{"compound": "CdSnAsP", "space_group": "R3m", "system": "at a temperature of 300 K", "method": "r²SCAN+rVV10", "median mean free path of heat carriers [nm]": 180, "median phonon group velocity (heat-carrying modes) [km s⁻¹]": 2.0, "median τph (heat carriers) [ps]": 95}
{"compound": "MnTeSe4", "space_group": "C2/m", "system": "at a temperature of 600 K", "method": "r²SCAN+rVV10", "frequency below which phonons contribute 50% of κL in 100 nm grains [1/cm]": 54, "frequency below which phonons contribute 90% of κL in 100 nm grains [1/cm]": 121}
{"compound": "Ag3PS4 (silver tetrathiophosphate)", "space_group": "P-43n", "system": "free holes", "method": "r²SCAN+SOC", "remark": "The undoped crystal's own electrons and holes change the coefficient by 10 μV/K or more up to 10¹⁸ per cm³ at 900 K, and the second set's often at heavier doping and lower temperature too. Those values hang on the gap, and on giving electrons and holes the same relaxation time. r2SCAN usually makes a gap too narrow. HSE06 gives these bands a gap of 1.86 eV", "maximum S²σ/τ at 300 K [×10¹⁰ W/(m K² s)]": 22, "maximum S²σ/τ at 600 K [×10¹⁰ W/(m K² s)]": 50, "maximum S²σ/τ at 900 K [×10¹⁰ W/(m K² s)]": 65}
{"compound": "RbUO3Cl", "space_group": "P21/m", "system": "at 300 K", "method": "r2SCAN", "frequency at 50% cumulative lattice thermal conductivity [1/cm]": 58, "frequency at 90% cumulative lattice thermal conductivity [1/cm]": 496}
{"compound": "CsRbVS3", "space_group": "C2/m", "method": "r²SCAN+rVV10", "mean phonon frequency ⟨ω⟩ for Cs atoms [1/cm]": 56, "mean phonon frequency ⟨ω⟩ for Rb atoms [1/cm]": 74, "mean phonon frequency ⟨ω⟩ for V atoms [1/cm]": 301, "mean phonon frequency ⟨ω⟩ for S atoms [1/cm]": 216}
{"compound": "Ca3P6O6N8", "space_group": "P-3", "method": "r2SCAN", "V/N [Å³/atom]": 11.5}
{"compound": "monoclinic zinc diarsenide", "method": "r2SCAN", "thermal expansion contribution to the band gap temperature coefficient at 300 K [meV/K]": -0.04, "ΔEg from zero-point lattice expansion [meV]": -6, "lattice-expansion term of the band-gap renormalisation at 300 K [meV]": -14}
{"compound": "MgZnSi2As4", "space_group": "I-4", "system": "holes", "method": "HSE06+SOC", "maximum S²σ/τ at 300 K [×10¹⁰ W/(m K² s)]": 9.3, "maximum S²σ/τ at 600 K [×10¹⁰ W/(m K² s)]": 33, "maximum S²σ/τ at 900 K [×10¹⁰ W/(m K² s)]": 59}